Crystal  System  Method  Shortest interfacial N-W bond, adsorbate N to substrate W [Å]
NO adsorbed on the W(110)(2×1)-O surface with O in threefold hollows at 1/2 ML  adsorbed without dissociation, 0.88/nm²  rev-vdW-DF2  2.01